First-principles data

| formula | space group | case | theory | remark | result |
|---|---|---|---|---|---|
| ordered InP₀.₂Sb₀.₈ | R3m, rhombohedral | - | HISS | - | atomic volume 32.4 A^3/atom |
| ZnSc4C2S | P-6m2 | - | PET-OMat-S (machine-learned potential) | - | bulk modulus 81 GPa |
| LiCaAs | P6₃/mmc, hexagonal | - | PET-OMat-S (machine-learned potential) | - | G_Hill 37.22 GPa; E_Hill 87.65 GPa; single-crystal elastic constant C11 106.6 GPa; single-crystal elastic constant C12 25.96 GPa; single-crystal elastic constant C13 21.34 GPa; single-crystal elastic constant C33 67.62 GPa |
| Rh3Mg2In | P4/mmm | - | PBEsol | - | density of states within about 0.2 eV of the Fermi energy 0.445 states/eV per atom; G_Hill 72.48 GPa; E_Hill 185.7 GPa; single-crystal elastic constant C11 209.9 GPa; single-crystal elastic constant C12 108.2 GPa; single-crystal elastic constant C13 104.5 GPa |
| Be₃ZnSe₃Te | Pm, monoclinic | - | HISS | - | atomic volume 19.7 A^3/atom |
| Si₄GeC₃ | P4̄3m, cubic | +1.6% biaxial strain in the (001) plane, other dimensions held | HSE03 | - | density of states within about 0.2 eV of the Fermi energy 0.073 states/eV per atom; strain energy 7.872 meV/atom; average in-plane stress (tensile positive) 6.023 GPa |
| Lu₂MnCo₂ | Immm, orthorhombic | - | r2SCAN | - | total magnetic moment per atom 0.94 μB/atom |
| Cd₄HgSeTe₄ | R3m, rhombohedral | - | Stillinger-Weber (force field) | - | atomic volume 32.6 A^3/atom |
| YNiHgGe2 | I-4m2 | - | PBEsol | without LO-TO splitting | top zone-centre optical mode 277 cm-1 |
| Ti₂Se | P6₃/mmc, hexagonal | - | PET-OMAD-S (machine-learned potential) | - | formation energy from the elements -0.80 eV atom⁻¹ |
| CaCuN | P4₂/mmc, tetragonal | - | PET-MAD-S 1.6 (machine-learned potential) | - | bulk modulus 98 GPa |
| ZrTiSn₂C₄ | P3m1, trigonal | - | PET-OMat-S (machine-learned potential) | - | formation energy from the elements 0.33 eV atom⁻¹ |
| Cd₅HgS₅Se | P3m1, trigonal | - | Stillinger-Weber (force field) | - | lowest optical phonon frequency at Γ (imaginary shown as negative) 36.61 cm-1 |
| VNi₅ | C2/m, monoclinic | +1.5% uniaxial strain along [001] | HSE06 | - | density of states within about 0.2 eV of the Fermi energy 0.516 states/eV per atom; strain energy 1.351 meV/atom; tension-positive uniaxial stress 2.739 GPa |
| TiWS₂Se₂ | P3̄m1, trigonal | at 6 GPa | r2SCAN+D3(BJ) | without LO-TO splitting | top zone-centre optical mode 395 cm-1 |
| Zn₂Pb₂AsP₂Sb | C2, monoclinic | - | PBEsol | - | Debye temperature derived from elastic moduli 224.1 K |